{"formula": "Sc2CoCuSn2", "sg": "P3m1", "xc": "LDA", "atomic volume [Å³ per atom]": 17.3}
{"formula": "Ba8Sr8Ti15SiO48(0 0 1) surface", "sg": "I4mm", "xc": "r2SCAN", "remark": "may be polar", "γ_surf [J/m^2]": 1.24}
{"formula": "MnAu4", "sg": "I4/m", "case": "(121) surface", "xc": "r2SCAN", "E_vac − E_F [eV]": 4.89}
{"formula": "Hf2TiN(0001) surface", "sg": "P63/mmc", "xc": "r2SCAN", "γ_surf [J/m^2]": 2.20}
{"formula": "ThFe3Al2", "sg": "P6/mmm", "xc": "r2SCAN", "crystal density [g/cm³]": 7.64, "cohesive energy [eV atom⁻¹]": 4.72, "Fermi-level density of states [per eV per atom]": 0.678}
{"formula": "Cu3MgFe2O8", "sg": "R-3m", "xc": "r2SCAN+U+rVV10", "modulus of rigidity (G) [GPa]": 61, "tensile modulus [GPa]": 165}
{"formula": "HoIn(1 1 1) surface", "sg": "Pm-3m", "xc": "r2SCAN", "E_vac − E_F [eV]": 3.74}
{"formula": "lanthanum calcium borate", "sg": "C2", "xc": "r2SCAN", "E_form [eV atom⁻¹]": -2.93}
{"formula": "KInSb4(0 0 1) surface", "sg": "Pnma", "xc": "r2SCAN+rVV10", "remark": "may be polar", "γ_surf [J/m^2]": 0.52}
{"formula": "Mo3B4", "sg": "Immm", "xc": "r2SCAN", "modulus of rigidity (G) [GPa]": 192, "tensile modulus [GPa]": 480}
{"formula": "CuNb4Se8", "sg": "P63/mmc", "xc": "r2SCAN+rVV10", "crystal density [g/cm³]": 6.68, "E_hull (compound itself excluded from the hull) [meV/atom]": -4, "cohesive energy [eV atom⁻¹]": 5.01, "Fermi-level density of states [per eV per atom]": 0.45}
{"formula": "wollastonite-type calcium metagermanate", "xc": "r2SCAN", "position of the hole polaron level relative to the valence band edge [eV]": 2.05, "self-trapping energy E_ST of a hole [eV]": 0.738}
{"formula": "Nb2PdAl3(10-11) surface", "sg": "P63/mmc", "xc": "r2SCAN", "γ_surf [J/m^2]": 2.33}
{"formula": "LaCuTeS", "sg": "P21/c", "xc": "r2SCAN+rVV10", "crystal density [g/cm³]": 6.44, "E_hull (compound itself excluded from the hull) [meV/atom]": -27, "cohesive energy [eV atom⁻¹]": 5.00}
{"formula": "SrAl4", "sg": "I4/mmm", "xc": "r2SCAN", "mean formation energy of a set of vacancies [eV]": 1.17}
{"formula": "SrPdIn", "sg": "Pnma", "xc": "r2SCAN+rVV10", "equilibrium crystal shape (ECS) elongation": 1.05, "flatness of the Wulff polyhedron": 1.11, "Wulff area fraction of the main facet family [%]": 36, "weighted surface energy of the Wulff shape [J/m^2]": 0.893, "E_f of a 5 nm nanoparticle [eV atom⁻¹]": -0.540, "sphericity of the equilibrium crystal shape": 0.94}